DFT results

At the r²SCAN-D4/SMD//B3LYP-D4 with 12 explicit outer waters level, the acid ionization [CrF<sub>3</sub>(H<sub>2</sub>O)<sub>3</sub>](aq) ⇌ H⁺(aq) + [CrF<sub>3</sub>(OH)(H<sub>2</sub>O)<sub>2</sub>]⁻(aq) (remark: the same calculation in ωB97M-V/SMD missed its lab check; the method's mean absolute error on like measurements is 2.6 log units) shows a negative base-10 logarithm of the acid dissociation constant at 25 °C of 4.2.
At the r²SCAN-D4/SMD//B3LYP-D4 with no outer waters and a literature proton hydration energy level, the dissociation of aqueous C<sub>10</sub>H<sub>9</sub>N<sub>2</sub>⁺ into H⁺ and C<sub>10</sub>H<sub>8</sub>N<sub>2</sub> (ligand, in any protonation state: 2,2′-bipyridine) (remark: the same calculation in ωB97M-V/SMD missed its lab check; the method's mean absolute error on like measurements is 3.4 log units) shows a negative base-10 logarithm of the acid dissociation constant at 25 °C of 7.3.
According to DLPNO-CCSD(T)/CBS//B3LYP-D4 plus ωB97M-V/SMD solvation with no outer waters and a literature proton hydration energy, the acid dissociation [P(OH)<sub>4</sub>]⁺ ⇌ [PO(OH)<sub>3</sub>] + H⁺ in water (remark: the same calculation in ωB97M-V/SMD missed its lab check; the method's mean absolute error on like measurements is 4.4 log units) has a negative base-10 logarithm of the acid dissociation constant at 25 °C of -10.7.
According to PBE0-D3(BJ)/SMD//B3LYP-D4 with 12 explicit outer waters, the acid dissociation [Ru(C<sub>6</sub>H<sub>4</sub>O<sub>2</sub>)(H<sub>2</sub>O)<sub>4</sub>]⁺ ⇌ [Ru(C<sub>6</sub>H<sub>4</sub>O<sub>2</sub>)(OH)(H<sub>2</sub>O)<sub>3</sub>] + H⁺ in water (ligand, in any protonation state: catecholate) (remark: the same calculation in ωB97M-V/SMD missed its lab check; the method's mean absolute error on like measurements is 2.2 log units) has a negative base-10 logarithm of the acid dissociation constant at 25 °C of 3.0.
At the ωB97M-V/SMD//B3LYP-D4 with 12 explicit outer waters level, the aqueous equilibrium [Al(C10H12N2O8)]⁻ + H2O ⇌ [Al(C10H12N2O8)(OH)]²⁻ + H⁺ (ligand, in any protonation state: ethylenediaminetetraacetate) (remark: this method missed its lab check; the method's mean absolute error on like measurements is 1.6 log units) shows a negative base-10 logarithm of the acid dissociation constant at 25 °C of 6.2 and a ΔG°_rxn(25 °C) of 35.5 kJ mol⁻¹.
According to r²SCAN-D4/SMD//B3LYP-D4 with 12 explicit outer waters, the acid ionization [Al(C<sub>2</sub>H<sub>5</sub>O<sub>7</sub>P<sub>2</sub>)(H<sub>2</sub>O)<sub>4</sub>](aq) ⇌ H⁺(aq) + [Al(C<sub>2</sub>H<sub>4</sub>O<sub>7</sub>P<sub>2</sub>)(H<sub>2</sub>O)<sub>4</sub>]⁻(aq) (ligand, in any protonation state: 1-hydroxyethane-1,1-diphosphonate) (remark: the same calculation in ωB97M-V/SMD missed its lab check; the method's mean absolute error on like measurements is 2.6 log units) has a negative base-10 logarithm of the acid dissociation constant at 25 °C of 3.4.
According to PBE0-D3(BJ)/SMD//B3LYP-D4 with no outer waters and a literature proton hydration energy, the aqueous equilibrium [In(CH3N5)(OH)(H2O)4]²⁺ ⇌ [In(CH3N5)(OH)2(H2O)3]⁺ + H⁺ (ligand, in any protonation state: 5-aminotetrazolate) (remark: the same calculation in ωB97M-V/SMD missed its lab check; the method's mean absolute error on like measurements is 4.1 log units) has a negative base-10 logarithm of the acid dissociation constant at 25 °C of 5.2.
At the ωB97M-V/SMD//B3LYP-D4 with 12 explicit outer waters level, the acid dissociation [Zn(HSO<sub>4</sub>)(H<sub>2</sub>O)<sub>5</sub>]⁺ ⇌ [Zn(SO<sub>4</sub>)(H<sub>2</sub>O)<sub>5</sub>] + H⁺ in water (ligand, in any protonation state: sulfate) (remark: this method missed its lab check; the method's mean absolute error on like measurements is 1.6 log units) shows a negative base-10 logarithm of the acid dissociation constant at 25 °C of -1.0 and a ΔG°_rxn(25 °C) of -5.9 kJ mol⁻¹.
According to ωB97M-V/SMD//B3LYP-D4 with 12 explicit outer waters, the aqueous equilibrium HI ⇌ I⁻ + H⁺ (remark: the method's mean absolute error on like measurements is 1.1 log units; a species often fell apart among outer waters) has a negative base-10 logarithm of the acid dissociation constant at 25 °C of -13.7 and a ΔG°_rxn(25 °C) of -78.4 kJ mol⁻¹.
At the r²SCAN-D4/SMD//B3LYP-D4 with no outer waters and a literature proton hydration energy level, the dissociation of aqueous C<sub>6</sub>H<sub>10</sub>N<sub>3</sub>O<sub>2</sub>⁺ into H⁺ and C<sub>6</sub>H<sub>9</sub>N<sub>3</sub>O<sub>2</sub> (ligand, in any protonation state: L-histidinate) (remark: the same calculation in ωB97M-V/SMD missed its lab check; the method's mean absolute error on like measurements is 3.4 log units) shows a negative base-10 logarithm of the acid dissociation constant at 25 °C of 5.7.
At the PBE0-D3(BJ)/SMD//B3LYP-D4 with 12 explicit outer waters level, the aqueous equilibrium [TiO(OH)3]⁻ + H2O ⇌ [TiO(OH)4]²⁻ + H⁺ (remark: the same calculation in ωB97M-V/SMD missed its lab check; the method's mean absolute error on like measurements is 2.2 log units) shows a negative base-10 logarithm of the acid dissociation constant at 25 °C of 10.7.
At the LC-ωPBE-D3(BJ)/SMD//B3LYP-D4 with no outer waters and a literature proton hydration energy level, the solution equilibrium C<sub>3</sub>H<sub>6</sub>O<sub>3</sub> ⇄ C<sub>3</sub>H<sub>5</sub>O<sub>3</sub>⁻ + H⁺ (solvent: water) (ligand, in any protonation state: L-lactate) (remark: the same calculation in ωB97M-V/SMD missed its lab check; the method's mean absolute error on like measurements is 3.8 log units) shows a negative base-10 logarithm of the acid dissociation constant at 25 °C of 6.2.
At the ωB97M-V/C-PCM//B3LYP-D4 with no outer waters and a literature proton hydration energy level, the acid ionization [RuO(O<sub>2</sub>)(OH)<sub>2</sub>(H<sub>2</sub>O)](aq) ⇌ H⁺(aq) + [RuO(O<sub>2</sub>)(OH)<sub>3</sub>]⁻(aq) (ligand, in any protonation state: peroxide) (remark: the same calculation in ωB97M-V/SMD missed its lab check; a ligand is largely a radical, so the oxidation state is only formal) shows a negative base-10 logarithm of the acid dissociation constant at 25 °C of -1.1.
At the ωB97M-V/SMD//B3LYP-D4 with 12 explicit outer waters level, the proton dissociation step [Mn(H<sub>2</sub>O)<sub>6</sub>]^3+ <=> [Mn(OH)(H<sub>2</sub>O)<sub>5</sub>]^2+ + H^+ in water (remark: this method missed its lab check; the method's mean absolute error on like measurements is 1.6 log units; a structure keeps a stray imaginary mode) shows a negative base-10 logarithm of the acid dissociation constant at 25 °C of -2.2 and a ΔG°_rxn(25 °C) of -12.3 kJ mol⁻¹.
At the ωB97M-V/C-PCM//B3LYP-D4 with no outer waters and a literature proton hydration energy level, the aqueous equilibrium [Ru(NH3)3(H2O)3]³⁺ ⇌ [Ru(NH3)3(OH)(H2O)2]²⁺ + H⁺ (remark: the same calculation in ωB97M-V/SMD missed its lab check) shows a negative base-10 logarithm of the acid dissociation constant at 25 °C of -8.7.
According to ωB97M-V/SMD//B3LYP-D4 with 12 explicit outer waters, the acid ionization [WO(C<sub>6</sub>H<sub>6</sub>O<sub>7</sub>)(OH)<sub>2</sub>](aq) ⇌ H⁺(aq) + [WO<sub>2</sub>(C<sub>6</sub>H<sub>6</sub>O<sub>7</sub>)(OH)]⁻(aq) (ligand, in any protonation state: citrate) (remark: this method missed its lab check; the method's mean absolute error on like measurements is 1.6 log units) has a negative base-10 logarithm of the acid dissociation constant at 25 °C of 0.0 and a ΔG°_rxn(25 °C) of -0.3 kJ mol⁻¹.
At the PBE0-D3(BJ)/SMD//B3LYP-D4 with no outer waters and a literature proton hydration energy level, the formation of [TeO<sub>2</sub>(OH)]⁻ from aqueous [TeO(OH)<sub>2</sub>(H<sub>2</sub>O)] with release of H<sub>2</sub>O and H⁺ (remark: the same calculation in ωB97M-V/SMD missed its lab check; the method's mean absolute error on like measurements is 4.1 log units) shows a negative base-10 logarithm of the acid dissociation constant at 25 °C of 9.0.
According to r²SCAN-D4/SMD//B3LYP-D4 with 12 explicit outer waters, the formation of [WO(OH)5]²⁻(aq) and H⁺(aq) from [WO(OH)4(H2O)]⁻(aq) (remark: the same calculation in ωB97M-V/SMD missed its lab check; the method's mean absolute error on like measurements is 2.6 log units) has a negative base-10 logarithm of the acid dissociation constant at 25 °C of 9.4.
According to ωB97M-V/SMD//B3LYP-D4 with no outer waters and a literature proton hydration energy, the aqueous equilibrium [MoO2F2(H2O)2] ⇌ [MoO2F2(OH)]⁻ + H2O + H⁺ (remark: this method missed its lab check; the method's mean absolute error on like measurements is 4.1 log units) has a negative base-10 logarithm of the acid dissociation constant at 25 °C of 0.0 and a ΔG°_rxn(25 °C) of 0.0 kJ mol⁻¹.
At the ωB97M-V/SMD//B3LYP-D4 with 12 explicit outer waters level, the aqueous equilibrium [Pd(OH)3(H2O)3]⁺ ⇌ [Pd(OH)4(H2O)2] + H⁺ (remark: this method missed its lab check; the method's mean absolute error on like measurements is 1.6 log units) shows a negative base-10 logarithm of the acid dissociation constant at 25 °C of 3.9 and a ΔG°_rxn(25 °C) of 22.4 kJ mol⁻¹.
At the ωB97M-V/C-PCM//B3LYP-D4 with no outer waters and a literature proton hydration energy level, the acid ionization [WO<sub>2</sub>Cl<sub>2</sub>(H<sub>2</sub>O)<sub>2</sub>](aq) ⇌ H⁺(aq) + [WO<sub>2</sub>Cl<sub>2</sub>(OH)(H<sub>2</sub>O)]⁻(aq) (remark: the same calculation in ωB97M-V/SMD missed its lab check) shows a negative base-10 logarithm of the acid dissociation constant at 25 °C of -6.0.
At the r²SCAN-D4/SMD//B3LYP-D4 with 12 explicit outer waters level, the acid ionization [Cu(C<sub>2</sub>H<sub>4</sub>NO<sub>2</sub>)(H<sub>2</sub>O)](aq) ⇌ H⁺(aq) + [Cu(C<sub>2</sub>H<sub>4</sub>NO<sub>2</sub>)(OH)]⁻(aq) (ligand, in any protonation state: glycinate) (remark: the same calculation in ωB97M-V/SMD missed its lab check; the method's mean absolute error on like measurements is 2.6 log units) shows a negative base-10 logarithm of the acid dissociation constant at 25 °C of 6.5.
At the DLPNO-CCSD(T)/CBS//B3LYP-D4 plus ωB97M-V/SMD solvation with no outer waters and a literature proton hydration energy level, the solution equilibrium C<sub>2</sub>H<sub>4</sub>N<sub>4</sub> ⇄ C<sub>2</sub>H<sub>3</sub>N<sub>4</sub>⁻ + H⁺ (solvent: water) (ligand, in any protonation state: 3-amino-1,2,4-triazole) (remark: the same calculation in ωB97M-V/SMD missed its lab check; the method's mean absolute error on like measurements is 3.2 log units) shows a negative base-10 logarithm of the acid dissociation constant at 25 °C of 15.3.
At the PBE0-D3(BJ)/SMD//B3LYP-D4 with no outer waters and a literature proton hydration energy level, the aqueous protolytic equilibrium [FeCl(H<sub>2</sub>O)<sub>5</sub>]²⁺ ⇄ [FeCl(OH)(H<sub>2</sub>O)<sub>4</sub>]⁺ + H⁺ (remark: the same calculation in ωB97M-V/SMD missed its lab check; the method's mean absolute error on like measurements is 4.1 log units) shows a negative base-10 logarithm of the acid dissociation constant at 25 °C of -2.1.
At the r²SCAN-D4/SMD//B3LYP-D4 with 12 explicit outer waters level, the formation of [Zn(NH<sub>3</sub>)<sub>2</sub>(OH)(H<sub>2</sub>O)<sub>2</sub>]⁺(aq) from [Zn(NH<sub>3</sub>)<sub>2</sub>(H<sub>2</sub>O)<sub>4</sub>]²⁺(aq) with release of H⁺ and H<sub>2</sub>O into solution (remark: the same calculation in ωB97M-V/SMD missed its lab check; the method's mean absolute error on like measurements is 2.6 log units) shows a negative base-10 logarithm of the acid dissociation constant at 25 °C of 7.6.
According to ωB97M-V/SMD//B3LYP-D4 with 12 explicit outer waters, the aqueous equilibrium [Mg(H2PO4)(H2O)5]⁺ ⇌ [Mg(HPO4)(H2O)5] + H⁺ (ligand, in any protonation state: phosphate) (remark: this method missed its lab check; the method's mean absolute error on like measurements is 1.6 log units) has a negative base-10 logarithm of the acid dissociation constant at 25 °C of 3.5 and a ΔG°_rxn(25 °C) of 19.8 kJ mol⁻¹.
According to PBE0-D3(BJ)/SMD//B3LYP-D4 with 12 explicit outer waters, the aqueous protolytic equilibrium [Zn(C<sub>2</sub>H<sub>8</sub>N<sub>2</sub>)(H<sub>2</sub>O)<sub>4</sub>]²⁺ ⇄ [Zn(C<sub>2</sub>H<sub>8</sub>N<sub>2</sub>)(OH)(H<sub>2</sub>O)<sub>3</sub>]⁺ + H⁺ (ligand, in any protonation state: ethylenediamine) (remark: the same calculation in ωB97M-V/SMD missed its lab check; the method's mean absolute error on like measurements is 2.2 log units) has a negative base-10 logarithm of the acid dissociation constant at 25 °C of 8.2.
According to r²SCAN-D4/SMD//B3LYP-D4 with 12 explicit outer waters, the acid ionization [Co(C<sub>6</sub>H<sub>6</sub>O<sub>7</sub>)(H<sub>2</sub>O)<sub>3</sub>](aq) ⇌ H⁺(aq) + [Co(C<sub>6</sub>H<sub>5</sub>O<sub>7</sub>)(H<sub>2</sub>O)<sub>3</sub>]⁻(aq) (ligand, in any protonation state: citrate) (remark: the same calculation in ωB97M-V/SMD missed its lab check; the method's mean absolute error on like measurements is 2.6 log units) has a negative base-10 logarithm of the acid dissociation constant at 25 °C of 3.0.
At the ωB97M-V/C-PCM//B3LYP-D4 with no outer waters and a literature proton hydration energy level, the aqueous equilibrium [MoF6(OH)]⁻ ⇌ [MoOF6]²⁻ + H⁺ (remark: the same calculation in ωB97M-V/SMD missed its lab check) shows a negative base-10 logarithm of the acid dissociation constant at 25 °C of -14.5.
At the LC-ωPBE-D3(BJ)/SMD//B3LYP-D4 with no outer waters and a literature proton hydration energy level, the acid dissociation [Ni(C<sub>5</sub>H<sub>7</sub>O<sub>2</sub>)(H<sub>2</sub>O)<sub>4</sub>]⁺ ⇌ [Ni(C<sub>5</sub>H<sub>7</sub>O<sub>2</sub>)(OH)(H<sub>2</sub>O)<sub>3</sub>] + H⁺ in water (ligand, in any protonation state: acetylacetonate) (remark: the same calculation in ωB97M-V/SMD missed its lab check; the method's mean absolute error on like measurements is 4.1 log units) shows a negative base-10 logarithm of the acid dissociation constant at 25 °C of 15.4.
According to PBE0-D3(BJ)/SMD//B3LYP-D4 with no outer waters and a literature proton hydration energy, the acid dissociation [AuCl<sub>2</sub>(H<sub>2</sub>O)<sub>2</sub>]⁺ ⇌ [AuCl<sub>2</sub>(OH)(H<sub>2</sub>O)] + H⁺ in water (remark: the same calculation in ωB97M-V/SMD missed its lab check; the method's mean absolute error on like measurements is 4.1 log units) has a negative base-10 logarithm of the acid dissociation constant at 25 °C of -6.2.
According to PBE0-D3(BJ)/SMD//B3LYP-D4 with no outer waters and a literature proton hydration energy, the loss of H⁺ from the neutral complex [W(OH)4(H2O)2] to give [W(OH)5(H2O)]⁻ in water (remark: the same calculation in ωB97M-V/SMD missed its lab check; the method's mean absolute error on like measurements is 4.1 log units) has a negative base-10 logarithm of the acid dissociation constant at 25 °C of 11.1.